ωB97X gives Mg₂Hg₄Se₅S (No. 8) (remark: doubtful: it includes the strain energy of another functional's geometry) an energy relative to the composition-weighted average of MgHg₂S₃ and MgHg₂Se₃ in their Cmc21 forms of -4.132 meV atom⁻¹.